{"formula": "gaseous Al(NMe2)3⁺", "case": "doublet, cation of: tris(dimethylamido)aluminium", "xc": "ωB97X-D3(BJ)", "Hirshfeld charge on the Al atom [e]": 0.65, "least positive Hirshfeld charge on one dimethylamido ligand [e]": -0.07, "most positive Hirshfeld charge on one dimethylamido ligand [e]": 0.48, "Hirshfeld spin population on the Al atom": 0.03, "lowest Hirshfeld spin population on one dimethylamido ligand": 0.01, "highest Hirshfeld spin population on one dimethylamido ligand": 0.94}